Computed values

With HSE06 hybrid DFT, we obtain for the (001) surface of Ag2CuTaTe4 (P-42m) (ending in half a plane of Cu over 2 Te, from the bulk band edges) an electron affinity of 3.04 eV.
Calculations on the (010) facet of Sc6As2S (C2/m) (outermost layer Sc6As2S, subsurface Sc6As2S) with r2SCAN meta-GGA yield a work function of 3.37 eV.
Calculations on interstitial H in CrVO4-type InPO4 (Cmcm) with r2SCAN with HSE06 band edges (remark: further charges may be stable) yield a zero phonon line (hole capture at charge 0) of 4.02 eV, a relaxation energy (hole capture at charge 0) of 1.55 eV, a mean phonon energy (hole capture at charge 0) of 68 meV, a lower bound on the Huang Rhys factor (hole capture at charge 0) of 22.7, a classical barrier to nonradiative capture (hole capture at charge 0) of 0.99 eV and an emission peak if radiative (hole capture at charge 0) of 2.48 eV.
With r2SCAN+rVV10 with HSE06 band edges, we obtain for a Se-site vacancy (V_Se) in ScSiSe3 (R-3) (in the growth that favours it most) a formation energy with Fermi level at valence band top (charge +2) of 0.59 eV, a formation energy with Fermi level at valence band top (charge +1) of 1.49 eV and a formation energy with Fermi level at valence band top (charge 0) of 2.40 eV.
Calculations on a self-trapped hole polaron in In2MoO6 (P4_2/mnm) with r2SCAN meta-GGA yield a trapping energy of 0.56 eV, a level above valence band of 1.57 eV, a distortion energy of 1.01 eV and a hopping barrier of 0.38 eV.
With r2SCAN meta-GGA, we obtain for the (011) facet of NdNiC2 (Amm2) (outermost layer Ni, subsurface C) a work function of 3.91 eV.
Calculations on Au vacancy in AuAsO4 (C2/c) with HSE06 hybrid DFT yield a transition level above valence band (+1/-1) of 1.98 eV, a transition level below conduction band (+1/-1) of 1.73 eV, a transition level above valence band (-1/-2) of 3.22 eV, a transition level below conduction band (-1/-2) of 0.50 eV, a transition level above valence band (-2/-3) of 3.60 eV and a transition level below conduction band (-2/-3) of 0.11 eV.
Calculations on the Sn self-interstitial (Sn_i) in HfSnO4 (Cmmm) with r2SCAN with HSE06 band edges (remark: further charges may be stable) yield an emission width at 300 K (hole capture at charge +2) of 0.63 eV.